DFT results

| crystal | space group | case | theory | result |
|---|---|---|---|---|
| Zr3PdSi3 | C2/m | - | r²SCAN | mass density 6.375 g cm⁻³; mean NN distance 2.547 Å; lattice parameter along the a axis 10.17 Å; lattice constant b 3.905 Å; lattice parameter c 12.97 Å; lattice parameter β (conventional cell) 110.1 ° |
| hexagonal LaLuNi4Ga2 | P-6m2 | - | GGA-PBEsol | mass density 8.743 g cm⁻³; mean NN distance 2.513 Å; lattice parameter along the a axis 4.110 Å; lattice parameter c 8.932 Å; average distance from the Lu site to its 14 nearest neighbors 2.943 Å |
| A15 Ti3Ir | - | -1% uniaxial deformation along [001] | r²SCAN | mass density 8.946 g cm⁻³; mean NN distance 2.565 Å; shortest Ti nearest-neighbour distance 2.473 Å; distance from Ti to its farthest first-shell neighbor 3.067 Å; average transverse strain 0.493 % |
| Ti2Pb3 | Fdd2 | - | r²SCAN | mass density 10.04 g cm⁻³; mean NN distance 2.894 Å; lattice parameter along the a axis 13.04 Å; lattice constant b 13.63 Å; lattice parameter c 5.343 Å; average distance from the Pb site to its 12 nearest neighbors 3.296 Å |